AuLaSSrTe2 [Cmcm], (010)-oriented surface, 14.4 Å film / r2SCAN meta-GGA / surface energy γ 0.57 J/m²